- pyrite iridium oxide: vdW-DF-cx density of states within about 0.4 eV of the Fermi level 0.612 states/eV per atom
- Pt4AuZn10 (C2/m): DFT (PBEsol) density of states within about 0.4 eV of the Fermi level 0.316 states/eV per atom